DFT results

When the reaction RuO(dmbd)* → RuO* + dmbd* on Ru(10-11) (dmbd: 2,3-dimethylbutadiene) is calculated with rev-vdW-DF2 (remark: this method puts whole depositions too far uphill), the reaction energy (each species adsorbed separately) is -0.17 eV.